DFT results

Within harmonic transition-state theory on r2SCAN+rVV10//rev-vdW-DF2, the surface reaction CH2C(C)C(C)CH2O_ads → CH2C(C)C(C)CH2_ads + O_ads on single-crystal Ru(0001) (remark: the same calculation in rev-vdW-DF2 missed its lab check on barriers) is found to have a log10(k_1/s⁻¹), forward step, T = 200 °C of 7.6, a log10(k_1/s⁻¹), forward step, T = 300 °C of 8.6, a log10(k_1/s⁻¹), forward step, T = 400 °C of 9.3 and a log10(k_rev/s⁻¹) at 300 °C, per site at unit coverages of -3.9.
the reaction Mo((CH3)3CN)2(N(CH3)2)2* → Mo(CH3C(CH2)(CH3)N)((CH3)3CN)(N(CH3)2)2* + H* on Mo(110) precovered with 3.4 C2H5 per nm² (1.75 nm² cell) was studied in harmonic transition-state theory on rev-vdW-DF2 (remark: this method missed its lab check on clean surfaces' barriers; the layer rearranges into a higher form than its reference, and a lower one may exist; may be too fast, as any rise to the separated fragments isn't counted), where its log10(k_1/s⁻¹), forward step, T = 200 °C equals 6.6, its log10(k_1/s⁻¹), forward step, T = 300 °C equals 7.7, its log10(k_1/s⁻¹), forward step, T = 400 °C equals 8.4 and its base-10 logarithm of the reaction probability per incident gas molecule at 300 °C, if not blocked by the layer equals 0.0.